Computed values

formula, symmetry, case, theory, remark, electron effective mass [mₑ]
NiC4N2H8O4, C2/m, "2D sheet, 2 layers thick", r²SCAN, -, 2.86
Cu4Al4Te3SeS4, P1, -, r²SCAN, -, 0.22
AgInSe2O8, C2/m, -, r²SCAN, -, 0.41
Ca5MgTe4S2, C2/m, -, r2SCAN+D3(BJ), doubtful, 0.41
Ca3PClIBr, Pmmm, -, r2SCAN-L, -, 0.39
Na4AgI5, R-3m, -, r2SCAN+rVV10, doubtful, 0.30
Ba2CdZnO2S2, P3m1, -, PBEsol, -, 0.25
ScIn3Ga2Al4N10, C2, -, r²SCAN, -, 0.26
NaLiZnTe2, P3m1, -, LDA, -, 0.10
Pb2FeTaO6 (lead iron tantalate), I4/m, -, r²SCAN, not the ground state; doubtful, 0.97
SnPt2Se6, P-31m, -, MVS, -, 0.60
InAl4PSb4, I-4, -, r²SCAN, -, 0.31
ordered AlAs0.4Sb0.6, Cm, -, r²SCAN, doubtful, 0.38
KRhSe2, P-3m1, -, LDA, -, 0.32
ordered Ba0.5Ca0.5Te, R-3m, -, PBEsol, -, 0.35
SnPbSi4Ge6, C2, -, GLLB-SC, doubtful, 0.11